Simulation summary

According to rev-vdW-DF2, the decomposition of the NiCl adsorbate to Ni and Cl adatoms on nickel (111) has a dTS(Ni-Cl), breaking bond of 2.77 Å, a ν_imag of the transition state (magnitude, slab frozen) of 37 1/cm, a net adsorbate charge at the transition state from Bader analysis of -0.32 e and a ZPE(TS) − ZPE(reactant state) of -0.01 eV.

At the rev-vdW-DF2 level, the reaction NiCl2* + SiCl3* → NiCl* + SiCl4* on Ni-terminated δ-Ni2Si(100) (axes b < a < c) (remark: further bonds break past the saddle) shows a dTS(Ni-Cl), breaking bond of 3.55 Å, a Cl-Si bond length in the transition state (forming bond) of 2.69 Å, a ν_imag of the transition state (magnitude, slab frozen) of 171 1/cm, a net adsorbate charge at the transition state from Bader analysis of -1.16 e and a ZPE(TS) − ZPE(reactant state) of -0.03 eV.